First-principles data

## BaCuO$_{2}$ (P4/nmm, no. 129)
HSE results
net magnetic moment: 0.2 μB per atom